Simulation summary

compound; symmetry; system; functional; remark; ΔEf [eV/atom]
Se2Sn3Te; P-3m1; initial structure: P-3m1; SCAN; doubtful: it includes the strain energy of another functional's geometry; -0.31
BiCu6Pd2Sb; P-6m2; -; LDA; -; 0.24
Co2Cu3Hf3; P-62m; -; PBEsol; -; -0.25
GeTe4Zn2; I-42m; -; r²SCAN+D3(BJ); doubtful: it includes the strain energy of another functional's geometry; -0.31
CoIrNb2Pt8; P-4m2; -; PBEsol; doubtful; -0.03
Ba3O8Pb5; I4mm; -; PBEsol+D3(BJ); doubtful: it includes the strain energy of another functional's geometry; -1.68
Co2Ni5W5; C2/m; -; r2SCAN; -; 0.16
ZrCuGe; I4/mmm; -; SCAN; doubtful: it includes the strain energy of another functional's geometry; -0.69